r2SCAN with spin-orbit coupling gives SiAsH (R-3) a valence-band-edge spin splitting calculated with r²SCAN of 0.000 meV, a r2SCAN-calculated Rashba SOC parameter α of the VB edge of 0.00 eV Å, a CBM spin splitting (r2SCAN) of 0.000 meV, an αR (CBM, r2SCAN) of 0.00 eV Å and a valley splitting Δv of the valence band edge at the r²SCAN level of 0.000 meV.